Calculated properties

- beta-Ga$_{2}$O$_{3}$ in C2/m, vacancy–N complex (Va$_{\mathrm{O}}$–N$_{\mathrm{O}}$), charge +1, on the Ga site with 4 O at 1.84 to 1.87 Å, the O site with 4 Ga at 1.87 to 2.08 Å and the O site with 4 Ga at 1.87 to 2.08 Å, atom: Ga with 4 O at 1.87 to 2.17 Å and 1 N at 1.94 Å, 1.9 Å from the defect: r2SCAN ΔSCF (remark: such values missed their lab check, which had only other elements) Ga 2p BE shift referenced to the same crystallographic site in the pristine host 0.19 eV, Ga 2p core-level shift with respect to the site-averaged pristine bulk value 0.15 eV, initial-state Ga 2p binding-energy shift with respect to the corresponding site in the pristine crystal 0.36 eV, final-state relaxation contribution to the Ga 2p BE shift from the perfect-lattice value at the same site -0.17 eV
- amorphous InGaZnO4 (cooled at 270 K/ps), Ga atom (neighbours O at 1.84, 1.90, 1.91, 1.97 and 2.15 Å; nearest metal Zn at 2.93 Å), defect-free, quenched sample 3: LAK ΔSCF on r2SCAN geometries (remark: not checked against measurements; a learned potential made the glass) Ga 2p BE shift vs. mean Ga BE of the defect-free film -0.17 eV
- amorphous In-Ga-Zn oxide (In:Ga:Zn = 1:1:2), Ga atom (with a share of the trapped electrons; neighbours O at 1.90, 1.93 and 2.06 Å; nearest metal Zn at 2.67 Å; 3.5 Å from the defect) at an O vacancy holding one H (charge -1; as H on metal; the missing O was bonded to 2 Ga and 1 Zn; nearest metals Ga at 1.6 Å, Zn at 2.0 Å, In at 3.0 Å, Zn at 3.2 Å and Zn at 3.4 Å): r2SCAN ΔSCF (remark: not checked against measurements; a learned potential made the glass; it may ionize in a larger cell; metals trap two of the electrons, and in HSE06 such forms are almost never as stable as charge +1; includes a lasting rearrangement of the glass; without the cell's charged background, about 0.2 eV higher per unit of positive charge) Ga 2p BE shift vs. mean Ga BE of the defect-free film -1.03 eV
- amorphous In-Ga-Zn-O (In:Ga:Zn = 1:3:2), Ga atom (neighbours O at 1.77, 1.80 and 1.81 Å; nearest metal Ga at 2.83 Å; 2.32 Å from the defect) at an O vacancy (charge +2; the missing O was bonded to 2 Ga and 1 Zn; nearest metals Ga at 2.3 Å, Zn at 2.7 Å, Ga at 3.2 Å, Ga at 3.4 Å and Zn at 3.5 Å): r2SCAN ΔSCF (remark: not checked against measurements; a learned potential made the glass; without the cell's charged background, about 0.2 eV higher per unit of positive charge) Ga 2p BE shift vs. mean Ga BE of the defect-free film 0.82 eV
- amorphous In-Ga-Zn-O (In:Ga:Zn = 2:1:1), Ga atom (neighbours O at 1.85, 1.87, 1.89 and 2.08 Å; H at 1.76 Å; nearest metal In at 3.12 Å; 1.76 Å from the defect) at interstitial H (charge -1; as H on metal; nearest metals Ga at 1.8 Å, In at 2.1 Å, Zn at 2.6 Å, Zn at 2.7 Å and In at 3.0 Å): HSE06 ΔSCF on r2SCAN geometries (remark: not checked against measurements; a learned potential made the glass; usually not the lowest form at this charge; without the cell's charged background, about 0.2 eV higher per unit of positive charge) Ga 2p BE shift vs. mean Ga BE of the defect-free film -0.25 eV
- a-GaZnO (Ga:Zn = 1:2), Ga atom (with a share of the trapped electrons; neighbours O at 1.89, 1.94 and 1.97 Å; nearest metal Zn at 2.36 Å; 2.51 Å from the defect) at interstitial H (charge -1; as a hydroxyl; nearest metals Ga at 2.3 Å, Ga at 2.5 Å, Ga at 2.6 Å, Zn at 3.1 Å and Zn at 3.1 Å): HSE06 ΔSCF on r2SCAN geometries (remark: not checked against measurements; a learned potential made the glass; metals trap two of the electrons, and in HSE06 such forms are almost never as stable as charge +1; without the cell's charged background, about 0.2 eV higher per unit of positive charge) Ga 2p BE shift vs. mean Ga BE of the defect-free film -0.86 eV
- Al$_{2}$O$_{3}$/cation-terminated In$_{0.5}$Ga$_{0.5}$As(001), Ga atom (bonded to 1 H at 1.55 Å, 1 O at 1.91 Å and 2 As at 2.46 to 2.58 Å; 0.5 Å into the In0.5Ga0.5As from the interface) in a stack: r2SCAN ΔSCF on HSE06 geometries (remark: atoms' shifts narrowly missed their lab check; one small model of the interface; the alloy is an ordered stand-in) ΔBE(Ga 2p) vs. the In$_{0.5}$Ga$_{0.5}$As interior mean 0.01 eV
- a-GaZnO (Ga:Zn = 2:1), Ga atom (neighbours O at 1.83, 1.84, 1.84 and 1.88 Å; nearest metal Ga at 3.17 Å), quenched sample no. 2, free of defects: LAK ΔSCF on r2SCAN geometries (remark: not checked against measurements; a learned potential made the glass) Ga 2p BE shift vs. mean Ga BE of the defect-free film 0.26 eV
- amorphous In-Ga-Zn-O (In:Ga:Zn = 1:4:1), Ga atom (with a share of the trapped electrons; neighbours O at 1.87, 1.91 and 1.92 Å; nearest metal In at 2.67 Å; 1.65 Å from the defect) at an O vacancy (charge 0; the missing O was bonded to 1 In and 1 Ga; nearest metals Ga at 1.6 Å, In at 1.7 Å, Ga at 2.8 Å, Zn at 3.0 Å and Ga at 3.7 Å): HSE06 ΔSCF on r2SCAN geometries (remark: not checked against measurements; a learned potential made the glass) Ga 2p BE shift vs. mean Ga BE of the defect-free film -0.38 eV
- gallium arsenide GaAs, Cl substituting for As, charge 0, atom: Ga with 3 As at 2.40 to 2.44 Å and 1 Cl at 2.41 Å, 2.4 Å from the defect: r2SCAN ΔSCF (remark: such values missed their lab check, which had only other elements; one k-point can split like atoms by about 0.3 eV) Ga 2p binding energy shift with respect to the pristine bulk 0.50 eV, initial-state Ga 2p binding-energy shift with respect to the pristine crystal 0.40 eV, ΔE$_{B}$(Ga 2p) due to final-state effects (vs. the pristine host) 0.10 eV
- amorphous In-Ga-Zn-O (In:Ga:Zn = 10:1:1), Ga atom (with a share of the trapped electrons; neighbours O at 1.82, 1.89 and 1.89 Å; nearest metal In at 3.05 Å; 1.81 Å from the defect) at an O vacancy (charge 0; the missing O was bonded to 2 In and 1 Ga; nearest metals Ga at 1.8 Å, In at 2.1 Å, In at 2.6 Å, In at 3.1 Å and In at 3.2 Å): HSE06 ΔSCF on r2SCAN geometries (remark: not checked against measurements; a learned potential made the glass; it may ionize in a larger cell) Ga 2p BE shift vs. mean Ga BE of the defect-free film -0.85 eV
- amorphous In-Ga-Zn oxide (In:Ga:Zn = 2:3:1), Ga atom (with a share of the trapped electrons; neighbours O at 1.91, 1.98, 1.98 and 2.03 Å; nearest metal In at 2.83 Å; 3.22 Å from the defect) at interstitial H (charge -1; as a hydroxyl; nearest metals Ga at 2.5 Å, Ga at 2.6 Å, Ga at 2.6 Å, In at 2.9 Å and In at 2.9 Å): r2SCAN ΔSCF (remark: not checked against measurements; a learned potential made the glass; it may ionize in a larger cell; metals trap two of the electrons, and in HSE06 such forms are almost never as stable as charge +1; without the cell's charged background, about 0.2 eV higher per unit of positive charge) Ga 2p BE shift vs. mean Ga BE of the defect-free film -0.41 eV
- wurtzite GaN in P63mc, Mg on Ga's site, charge -1, atom: Ga with 4 N at 1.91 to 1.96 Å, 3.2 Å from the defect: PBEsol ΔSCF on r2SCAN geometries (remark: such values missed their lab check, which had only other elements) Ga 2p binding energy shift with respect to the pristine bulk -0.47 eV
- amorphous In-Ga oxide (In:Ga = 3:1), Ga atom (neighbours O at 1.85, 1.86 and 1.92 Å; H at 1.57 Å; nearest metal In at 3.15 Å; 1.57 Å from the defect) at an O vacancy holding one H (charge +1; as H on metal; the missing O was bonded to 2 In and 1 Ga; nearest metals Ga at 1.8 Å, In at 2.6 Å, In at 2.6 Å, Ga at 2.9 Å and In at 3.6 Å): LAK ΔSCF on r2SCAN geometries (remark: not checked against measurements; a learned potential made the glass; without the cell's charged background, about 0.2 eV higher per unit of positive charge) Ga 2p BE shift vs. mean Ga BE of the defect-free film 0.29 eV
- amorphous In-Ga-Zn-O (In:Ga:Zn = 3:1:1), Ga atom (with a share of the trapped electrons; neighbours O at 1.86, 1.89 and 1.94 Å; nearest metal In at 2.71 Å; 1.7 Å from the defect) at an O vacancy (charge 0; the missing O was bonded to 3 In and 1 Ga; nearest metals In at 1.7 Å, Ga at 1.7 Å, In at 2.6 Å, In at 2.8 Å and In at 3.5 Å): r2SCAN ΔSCF (remark: not checked against measurements; a learned potential made the glass) Ga 2p BE shift vs. mean Ga BE of the defect-free film -0.46 eV
- a-GaZnO (Ga:Zn = 1:5), Ga atom (with a share of the trapped electrons; neighbours O at 1.84, 1.86 and 1.91 Å; nearest metal Ga at 2.59 Å; 1.44 Å from the defect) at an O vacancy (charge 0; the missing O was bonded to 2 Ga and 1 Zn; nearest metals Ga at 1.4 Å, Ga at 1.6 Å, Zn at 1.7 Å, Zn at 3.3 Å and Zn at 3.4 Å): LAK ΔSCF on r2SCAN geometries (remark: not checked against measurements; a learned potential made the glass) Ga 2p BE shift vs. mean Ga BE of the defect-free film 0.07 eV
- amorphous In-Ga-Zn oxide (In:Ga:Zn = 1:2:1), Ga atom (with a share of the trapped electrons; neighbours O at 1.88, 1.92 and 2.06 Å; nearest metal Ga at 2.61 Å; 1.63 Å from the defect) at an O vacancy (charge 0; the missing O was bonded to 3 Ga; nearest metals Ga at 1.6 Å, Ga at 1.8 Å, Ga at 2.4 Å, Zn at 2.7 Å and Ga at 3.5 Å): r2SCAN ΔSCF (remark: not checked against measurements; a learned potential made the glass) Ga 2p BE shift vs. mean Ga BE of the defect-free film -0.03 eV
- a-GaZnO (Ga:Zn = 5:1), Ga atom (neighbours O at 1.84, 1.84 and 1.88 Å; H at 1.55 Å; nearest metal Zn at 3.01 Å; 1.55 Å from the defect) at an O vacancy holding one H (charge -1; as H on metal; the missing O was bonded to 2 Ga and 2 Zn; nearest metals Ga at 1.4 Å, Ga at 1.7 Å, Ga at 2.1 Å, Ga at 3.0 Å and Ga at 3.6 Å): HSE06 ΔSCF on r2SCAN geometries (remark: not checked against measurements; a learned potential made the glass; metals trap two of the electrons, and in HSE06 such forms are almost never as stable as charge +1; without the cell's charged background, about 0.2 eV higher per unit of positive charge) Ga 2p BE shift vs. mean Ga BE of the defect-free film -0.34 eV
- amorphous In-Ga oxide (In:Ga = 1:5), Ga atom (with a share of the trapped electrons; neighbours O at 1.92, 1.96, 2.03 and 2.18 Å; nearest metal Ga at 2.48 Å; 4.47 Å from the defect) at interstitial H (charge -1; as a hydroxyl; nearest metals Ga at 2.4 Å, Ga at 2.4 Å, In at 2.5 Å, In at 2.6 Å and Ga at 3.0 Å): HSE06 ΔSCF on r2SCAN geometries (remark: not checked against measurements; a learned potential made the glass; metals trap two of the electrons, and in HSE06 such forms are almost never as stable as charge +1; without the cell's charged background, about 0.2 eV higher per unit of positive charge) Ga 2p BE shift vs. mean Ga BE of the defect-free film -0.34 eV
- pseudomorphic Al0.25Ga0.75N on GaN(0001), Ga atom (bonded to 4 N at 1.89 to 2.33 Å and 1 H at 1.94 Å; bonded to the added H; 1.7 Å into the Al0.25Ga0.75N from the interface at the N face (000-1) of GaN) at interstitial H (charge +1; 0.2 Å into the GaN from the interface at the N face (000-1) of GaN) in a stack: HSE06 ΔSCF (remark: atoms' shifts narrowly missed their lab check; one small model of the interface; the alloy is an ordered stand-in) Ga 2p core-level shift relative to the same atom in the defect-free structure 1.15 eV
- amorphous In-Ga-Zn-O (In:Ga:Zn = 2:1:2), Ga atom (with a share of the trapped electrons; neighbours O at 1.91, 1.99 and 2.05 Å; nearest metal In at 3.09 Å; 1.56 Å from the defect) at an O vacancy holding one H (charge -1; as H on metal; the missing O was bonded to 3 In and 1 Ga; nearest metals Ga at 1.6 Å, In at 2.2 Å, In at 2.4 Å, In at 2.5 Å and Ga at 3.4 Å): r2SCAN ΔSCF (remark: not checked against measurements; a learned potential made the glass; the structure isn't a minimum in HSE06; it may ionize in a larger cell; metals trap two of the electrons, and in HSE06 such forms are almost never as stable as charge +1; without the cell's charged background, about 0.2 eV higher per unit of positive charge) Ga 2p BE shift vs. mean Ga BE of the defect-free film -0.64 eV
- Si$_{3}$N$_{4}$ on polar GaN surfaces, Ga atom (bonded to 1 H at 1.61 Å and 3 N at 1.95 to 1.97 Å; 0.6 Å into the GaN from the interface at the Ga face (0001) of GaN) in a stack: r2SCAN ΔSCF on HSE06 geometries (remark: atoms' shifts narrowly missed their lab check; one small model of the interface) ΔBE(Ga 2p) vs. the GaN interior mean -0.05 eV